Task: estimate the r2SCAN result for Co2Pt3Ni4 (C2/m).
Answer: density of electronic states g(E) within roughly 0.4 eV on either side of the Fermi level 0.881 states/eV per atom, spin polarization around the Fermi energy -67.89 % and maximum spin magnetic moment on a single atom 2.123 μB